formula & space group & case & theory & E_ads(H) from r2SCAN [eV] & E_ads(S) from r2SCAN [eV] & r2SCAN-calculated ΔΔE_ads(H − S) [eV] \\
\hline
As10P4Pt4Rh3 & P2_1/c & (100) surface plane, slab: large & r2SCAN & -0.60 & -0.71 & 0.11 \\